{"formula": "AgCuIn₂Te₂S₂", "sg": "Fmm2, #42", "xc": "PBEsol", "mixing energy relative to AgCuIn₂S₄ and AgCuIn₂Te₄ in the I-42m structure [meV atom⁻¹]": 39.17}